Calculations on WF6 on GaAs(100)(2×2) terminated by As dimers carrying one H per dimer (coverage 0.78 × 10¹⁴ cm⁻², molecular state) with r2SCAN+rVV10 yield a shortest bond from adsorbate W to surface As of 2.78 Å and a largest change in W-F bond length on adsorption of 0.064 Å.